Task: estimate the r²SCAN+rVV10 result for C8H9NS (P-1) (remark: doubtful: it includes the strain energy of another functional's geometry).
Answer: formation energy -0.08 eV/atom

Task: estimate the PET-MAD-S 1.6+D3(BJ) (machine-learned potential) result for C6H18Si2Se (C2/c).
Answer: formation energy -0.24 eV/atom

Q: What does r²SCAN-L give for CaAg2Sn2 intermetallic (I4/mmm) (remark: doubtful: it includes the strain energy of another functional's geometry)?
A: The formation energy is -0.24 eV/atom.

Task: estimate the DFT-r2SCAN result for calcium rhenium fluoride (CaReF6) (R-3m).
Answer: formation energy -2.97 eV/atom

Q: What does DFT-HSE06 give for CuPAsN (I212121) (remark: doubtful: it includes the strain energy of another functional's geometry)?
A: The formation energy is 0.04 eV/atom.

Task: estimate the SevenNet-l3i5 (machine-learned potential) result for Co4RuSi5 (P4/m) (remark: doubtful: it relaxed to a cell whose proportions differ from the given one's by over 8%).
Answer: formation energy -0.43 eV/atom

Q: What does PET-OMAD-S (machine-learned potential) give for La2AsBi (Fd-3m)?
A: The formation energy is -1.12 eV/atom.

Q: What does DFT-HSE06 give for MgZn3Cd6S2Te8 (P1)?
A: The formation energy is -0.67 eV/atom.

Q: What does DFT (LDA) give for PbMgPF (P4/nmm)?
A: The formation energy is -1.15 eV/atom.

Task: estimate the DFT-PBEsol result for Fe6GaAl5 intermetallic (Cmmm) (spins ferromagnetic).
Answer: formation energy -0.33 eV/atom

Task: estimate the DFT-PBEsol result for lead cadmium tin sulfide (PbCdSn4S6) (P2/m).
Answer: formation energy -0.47 eV/atom

Q: What does RPA@r²SCAN give for Co2N (P-31m)?
A: The formation energy is 0.24 eV/atom.